Simulation summary

- Sn₄Mg₃Ba₂ (space group No. 12): DFT-r2SCAN minimum Mg–Sn interatomic distance 2.90 Å, nearest-neighbour Sn–Sn distance 2.90 Å, minimum Ba–Sn interatomic distance 3.58 Å
- Zn₂Au₈Cr (space group No. 12): DFT-r2SCAN minimum Au–Zn interatomic distance 2.69 Å, minimum Cr–Au interatomic distance 2.79 Å
- GaPtNi (space group No. 62): DFT-r2SCAN minimum Ni–Ga interatomic distance 2.43 Å, minimum Pt–Ga interatomic distance 2.56 Å
- Na3LiU3S8 (space group R-3m): DFT-r2SCAN minimum U–S interatomic distance 2.68 Å, minimum Li–S interatomic distance 2.76 Å, minimum Na–S interatomic distance 2.88 Å
- K2CaNpF8 (space group I-4m2): r2SCAN+U minimum Np–F interatomic distance 2.29 Å, minimum Ca–F interatomic distance 2.42 Å, minimum K–F interatomic distance 2.60 Å
- Cs₃OCl (space group No. 62): r2SCAN+rVV10 minimum Cs–O interatomic distance 2.66 Å, minimum Cs–Cl interatomic distance 3.52 Å
- RuInSr₂O₆ (space group No. 225): DFT-r2SCAN minimum Ru–O interatomic distance 1.93 Å, minimum In–O interatomic distance 2.10 Å, minimum Sr–O interatomic distance 2.86 Å
- Pt₉Cr₂Ti (space group No. 123): DFT-r2SCAN minimum Cr–Pt interatomic distance 2.72 Å, nearest-neighbour Pt–Pt distance 2.74 Å, minimum Ti–Pt interatomic distance 2.74 Å
- RhNi₂Sr (space group No. 160): DFT-r2SCAN nearest-neighbour Ni–Ni distance 2.42 Å, minimum Ni–Rh interatomic distance 2.43 Å, minimum Sr–Ni interatomic distance 2.85 Å
- SnIn₃Ir₂Sr₂ (space group No. 8): DFT-r2SCAN minimum Ir–Sn interatomic distance 2.73 Å, minimum Ir–In interatomic distance 2.76 Å, minimum Sr–Ir interatomic distance 3.08 Å
- CaCuO(AsO4) (space group P212121): DFT-r2SCAN minimum As–O interatomic distance 1.67 Å, minimum Cu–O interatomic distance 1.81 Å, minimum Ca–O interatomic distance 2.38 Å
- Cu₃Pt₄Pd₂ (space group No. 156): DFT-r2SCAN minimum Pd–Cu interatomic distance 2.62 Å, minimum Pt–Cu interatomic distance 2.64 Å
- CrLaC₂ (space group No. 38): DFT-r2SCAN nearest-neighbour C–C distance 1.43 Å, minimum Cr–C interatomic distance 2.01 Å, minimum La–C interatomic distance 2.74 Å
- TlAu₂Ba₆I₃ (space group No. 12): r2SCAN+rVV10 minimum Ba–Au interatomic distance 3.23 Å, minimum Ba–Tl interatomic distance 3.40 Å, minimum Ba–I interatomic distance 3.58 Å
- AuNb₂Ta₆ (space group No. 12): DFT-r2SCAN nearest-neighbour Ta–Ta distance 2.77 Å, minimum Ta–Nb interatomic distance 2.83 Å, minimum Ta–Au interatomic distance 2.88 Å
- C₁₆H₂₀O₂S (space group No. 2): r2SCAN+rVV10 minimum H–O interatomic distance 0.97 Å, minimum C–H interatomic distance 1.08 Å, nearest-neighbour C–C distance 1.35 Å, minimum C–O interatomic distance 1.42 Å, minimum C–S interatomic distance 1.82 Å